monoclinic TlFeS2 (space group C2/m, no. 12) by r2SCAN meta-GGA (remark: not the ground state; doubtful) → mean interatomic distance between thallium and its 6 nearest neighbouring atoms 3.224 Å
Gd3RbTl2S6 (space group C2/m) by DFT (PBEsol) → mean interatomic distance between thallium and its 6 nearest neighbouring atoms 3.211 Å, mean interatomic distance between rubidium and its 6 nearest neighbouring atoms 3.232 Å